Calculated properties

Meep, on r²SCAN with the gap of HSE06 run on Ga4OSe4 in P-3m1, gap: HSE06, wavelength: 230, period: 100, width: 30, height: 150 finished: polarization extinction ratio (PER) of the wire grid at 230 nm = 40.5 dB, wire-grid transmittance T at λ = 230 nm = 31 %